First-principles data

At the rev-vdW-DF2//r²SCAN+rVV10 level, the reaction pyridine → C5H4N* + H* (by C-H scission) on bare W(110) (1.13 nm² cell) (remark: not checked against measurements) shows a reaction energy (from the separated reactants to the adsorbed products) of -3.11 eV. At the transition-state theory on rev-vdW-DF2 level, a single Ag adatom on bare β-Mo2N(001) (remark: the same calculation in r2SCAN+rVV10 missed its lab check on barriers) shows a rate per path of hopping in the easiest direction (25 °C) of 0.19 s⁻¹, a rate per path of hopping in the easiest direction (100 °C) of 96 s⁻¹, a rate per path of hopping in the easiest direction (250 °C) of 120000 s⁻¹ and a rate per path of hopping in the easiest direction (400 °C) of 6.2e+06 s⁻¹. According to r²SCAN on HSE06 geometries, a v_B-H_i pair in h-boron nitride (space group P6_3/mmc) (at the measured lattice, charge 0, spin 1, about C2v symmetry, nucleus: B with 3 N at 1.40 to 1.45 Å, 1.4 Å from the atom with the most spin, mean of 2 alike, the higher in isotropic coupling's size of 2 such) (remark: in a test radical the isotropic part was over 25% off the all-electron value) has an isotropic ¹¹B hyperfine coupling a of -10.4 MHz and an axial ¹¹B hyperfine coupling b (A∥ = a + 2b) of 3.38 MHz. At the r²SCAN-D4//PBE0-D3(BJ) level, the gas-phase reaction GeMe2(OMe)2 → GeMe(OMe)2 + Me shows a bond dissociation enthalpy at 298 K of 308.6 kJ/mol. According to HSE06 ΔSCF on r²SCAN+rVV10 geometries, a Cl atom (in Cl3Hf; bonded to Hf) of the adsorbed product of the step O-H* + HfCl4 → O-HfCl3* + HCl on OH-terminated α-Al2O3(1-102) with terminal and bridging OH densities of 4.1 and 4.1 nm⁻², respectively (areal coverage of 0.82 per square nanometer) (remark: its lab check passed, but had no case like this; the product may have lower forms) has a core-level Cl 2p3/2 binding energy (from the vacuum level of the adsorbate-free surface, calibrated to one measured line) of 203.79 eV. At the r2SCAN meta-GGA level, interstitial N2 in a-InGaZnO with In:Ga:Zn = 5:1:3 (charge 0, as an N2 molecule, with N bonded to In at 2.63 Å, and N bonded to Zn at 2.14 Å) (remark: a learned potential made the glass) shows a N-N bond length of 1.097 Å, a highest harmonic wavenumber of the defect's atoms, with the host held of 2330 cm-1 and a mean Bader charge of that N of -0.08 e. At the ωB97M-V//r²SCAN+rVV10 level, the reaction [C4H9S]* + HfCp(NMe2)3 → NMe2* + [C4H9S]Hf(C5H5)(NMe2)2 (HfCp(NMe2)3 = (cyclopentadienyl)tris(dimethylamido)hafnium) at a full inhibitor layer of butanethiol (bound by BuSH + OH* → C4H9S* + H2O; 3.3 per nm²), less one molecule per cell, on amorphous HfO2 with 6.7 OH per nm² (1.19 nm² cell) (remark: not checked against measurements; in the adsorbed product the ligand only bridges to the surface; one patch of a glass that a learned potential made) shows a reaction energy (from the separated reactants to the adsorbed products) of -0.55 eV. According to PBEsol on rescaled r²SCAN geometries, decohesion at a (111) layer of tellurium atoms substituting for silicon in Si (silicon) (space group Fd-3m) (Te areal density 1.95 nm⁻², i.e. 1 per 4 in-plane primitive cells, uncharged cell, interlayer spacing 2.36 Å at the cut) (remark: not checked against measurements) has a change in the rigid work of separation per Te atom (from the pure crystal's) of -2.59 eV, a peak traction (in rigid separation, estimated at r2SCAN's peak opening) of 16.8 GPa and a relative change in the peak traction (from the pure crystal's, estimated at r2SCAN's peak opening) of -21.4 %. According to PBE0-D3(BJ), the gas-phase reaction Sn(hmds)2 + H2O → Sn(hmds)(OH) + SiMe3(NHSiMe3) (hmds: bis(trimethylsilyl)amido) has a magnitude of the transition state's imaginary frequency of 933 cm-1, a O-H distance in the transition state (breaking bond) of 1.161 Å, a Sn-N distance in the transition state (breaking bond) of 2.331 Å, a N-H distance in the transition state (forming bond) of 1.360 Å and a Sn-O distance in the transition state (forming bond) of 2.227 Å. According to DFT (PBEsol), Mo3Re2C (space group P4132) (r2SCAN structure) has a product ρλ of resistivity and mean free path (constant mean free path) of 19.2 ×10⁻¹⁶ Ω m². At the r2SCAN meta-GGA level, a N_C-O_i pair in 4H-silicon carbide (4H polytype, charge -1, on the C site with 4 Si at 1.89 Å, atom: Si with 1 O at 1.69 Å, 3 C at 1.92 to 1.94 Å and 1 N at 2.07 Å, 1.7 Å from the defect) shows a Bader charge of Si (ground state) of 2.81 e and a change in the Bader charge of Si (from the perfect crystal) of 0.08 e. According to r²SCAN+rVV10, P21/c HfO2 with 6.25% of the cations replaced by Co, charge-balanced by O vacancies at 3.12% site concentration (zero pressure, one Hf30Co2O62 SQS) (remark: not checked against measurements) has a shortest edge of the pseudocubic cell of 5.101 Å, a middle edge of the pseudocubic cell of 5.159 Å and a longest edge of the pseudocubic cell of 5.268 Å. At the r²SCAN-D4//ωB97X-D3(BJ) level, the gas-phase dissociative ionization e⁻ + Si(OH)(OMe)2 → Si(OMe)2⁺ + OH + 2 e⁻ (remark: not checked against measurements) shows a thermochemical threshold energy at 0 K of 11.83 eV. At the ωB97M-V//ωB97X-D3(BJ) level, gaseous ZnEt(OiPr) (name: ethyl(isopropoxo)zinc) (remark: not checked against measurements; the ion is at best metastable) shows an adiabatic electron affinity of -0.12 eV and an anion vertical detachment energy of 0.80 eV. According to r²SCAN+rVV10, isolated lead atom on a free-standing hexagonal BN monolayer with a quadruple vacancy, formed by removing one N atom and the three atoms bonded to it (transition-state structure for through-plane migration across the sheet) has a distance from the sheet's mid-plane of 0.46 Å, a Bader charge of Pb of 1.29 e, a Hirshfeld moment of Pb of 0.00 μB, a net spin moment of 0 μB, a shortest Pb-N distance of 2.17 Å and a deformation energy of the sheet of 0.76 eV. According to harmonic transition-state theory on optB88-vdW//rev-vdW-DF2, the reaction Ru(EtCp)(dmpd)* → Ru(cyclo[C(CHCH3)CHCHCHCH])(dmpd)* + H* on Ru(0001) precovered with 1.3 (EtCp) per nm² (1.59 nm² cell, dmpd: 2,4-dimethylpentadienyl) (remark: the same calculation in rev-vdW-DF2 missed its lab check on clean surfaces' barriers; any barrier to entering the layer is left out; may be too fast, as any rise to the separated fragments isn't counted) has a log10 of the reaction probability per collision from the gas (300 °C, if the layer doesn't block it) of 0.0. According to CCSD(T)//ωB97X-D3(BJ), dissociative electron attachment to gas-phase ScOF yielding F⁻ and ScO (remark: not checked against measurements) has a thermochemical threshold energy at 0 K of 2.70 eV. At the transition-state theory on rev-vdW-DF2//r²SCAN+rVV10 level, tetrakis(dimethylamido)molybdenum adsorbed on AlN(0001) with 0.75 ML NH2 + 0.25 ML NH3 on the surface Al atoms (1.00 nm² periodic slab model) (remark: not checked against measurements; the polar slab has an unscreened field) shows a Arrhenius activation energy of molecular desorption (250 °C) of 0.47 eV, a log10 of the rate constant of molecular desorption in s⁻¹ (150 °C) of 11.8 and a log10 of the rate constant of molecular desorption in s⁻¹ (250 °C) of 12.9. According to PBEsol on HSE06 geometries, Al on Zn's site next to a vacancy of In in InGaZnO4 (space group P2/m) (Ga and Zn ordered in rows, charge -1, spin 1/2, on the In site with 6 O at a mean 2.19 Å, about Cs symmetry, nucleus: Al with 4 O at 1.75 to 1.84 Å, part of the defect, 5.74 Å from the atom with the most spin) (remark: the isotropic part lacks core polarization) has an isotropic ²⁷Al hyperfine coupling a of -0.14 MHz and an axial ²⁷Al hyperfine coupling b (A∥ = a + 2b) of 0.08 MHz. According to DFT-LDA, wurtzite ZnO with Na on 8.33% of the cation sites and Y on 8.33% of the cation sites (stress-free, one quasi-random Zn40Na4Y4O48 cell) (remark: not checked against measurements) has a lattice constant a of 3.269 Å and a lattice constant c of 5.156 Å. According to PBE0-D3(BJ) on r²SCAN+rVV10 geometries, the reaction Si-O + NH3 → Si-NH2 + H-O of one molecule with one Si-O bond in organosilicate glass (SiCOH) with one methyl group to three Si (modelled as Si30C10O55H30) (at one 1.63 Å bond picked for a low transition state, with the attacked Si bonded to 4 O, and the leaving O to 2 Si at an angle of 126° to the bond) (remark: the glass is a bond-switching model) has a theoretical gap of the cell at Γ (before the molecule comes) of 8.08 eV, a theoretical gap of the cell at Γ (with the molecule beside it, before it reacts) of 6.79 eV, a theoretical gap of the cell at Γ (at the transition state) of 7.40 eV and a theoretical gap of the cell at Γ (in the product) of 7.80 eV. At the r2SCAN meta-GGA level, the point defect O_Se in 2H-tungsten diselenide (2H polytype, at the measured lattice, charge 0, C3v symmetry, local vibrational mode: the 2nd highest of 3, 2-fold degenerate) shows a harmonic wavenumber of 486 cm-1 and a harmonic wavenumber (¹⁸O in place of ¹⁶O at the defect's O) of 459 cm-1. At the RPBE on rescaled PBEsol geometries level, the (112) face of NiSi2 (nickel disilicide) (fluorite structure, unreconstructed, terrace ending in a whole Si-Ni-Si layer, vicinal to (111), lowest-energy edge termination in PBEsol at midway chemical potentials, whose least coordinated atom is Si with 5 neighbours, stoichiometric) (remark: not checked against measurements) shows a surface energy of 1.1 J/m2. According to HSE06 ΔSCF, the mean line of the regular Si atoms inside the 3C-SiC in a stack of SiO2 on 3C-SiC(001) (remark: one small model of the interface) has a core-level Si 2p binding energy (from the valence band maximum of 3C-SiC, calibrated to one measured line) of 99.17 eV.